Calculated properties

* In3Ga3S2Te4 in Cm: PET-MAD-S 1.6+D3(BJ) (machine-learned potential) shear modulus (VRH average) 12.01 GPa, aggregate Young's modulus Y (VRH) 30.53 GPa, isotropic Poisson ratio (VRH) 0.271